Computed values

Within QSGW, orthorhombic MoZn3N4 (space group Pmn21) is found to have a least direct gap by QSGW of 4.10 eV.